Crystal	Case	Method	Remark	Transition level above valence band of Al0.25Ga0.75As (0/-1) [eV]	Transition level below conduction band of Al0.25Ga0.75As (0/-1) [eV]
near-interface H_i at the GaAs(001)/pseudomorphic Al₀.₂₅Ga₀.₇₅As interface	5.6 Å into the Al0.25Ga0.75As from interface 1, bonded to 1 As + 1 Ga at charge +1, bonded to 1 Al at charge -1	HSE06	one site in one model; a metastable level; this method missed its lab check	0.30	1.27